Simulation summary

[DFT-r2SCAN] ScMgPt6 in P4/mmm: bulk modulus = 211 GPa
[DFT-r2SCAN] Na₃Cu(CO₃)(PO₄) in P2₁/m, #11: nearest neighbours (C–O) = 1.27 Å, nearest neighbours (P–O) = 1.52 Å, nearest neighbours (Cu–O) = 1.94 Å, nearest neighbours (Na–O) = 2.23 Å
[r²SCAN+rVV10] C₁₂H₁₂Cl₂CoN₂ in P-1, #2: energy of formation = -0.2 eV/atom
[r²SCAN+rVV10] AuSn₂Sb₂ in Pbam, #55: resistivity times mean free path along worst axis = 18.5 ×10⁻¹⁶ Ω m²